DFT results

gas-phase protolysis Rh(EtCp)(cod) + HCl → Rh(cod)Cl + EtCpH, EtCpH: 1-ethylcyclopentadiene, cod: 1,5-cyclooctadiene; ωB97X-D3(BJ); S(products) − S(reactants) at 298 K and 1 bar 59.2 J/(mol K); reaction zero-point energy change ΔE_ZPE 8.2 kJ/mol